First-principles data

PBEsol+SOC gives ordered AlAs0.125P0.125Sb0.75 (Amm2, no. 38) (remark: doubtful: it includes the strain energy of another functional's geometry) an energy relative to the composition-weighted average of Al4PSb3 and Al4AsSb3 in their Pmm2 forms of 0.231 meV/atom.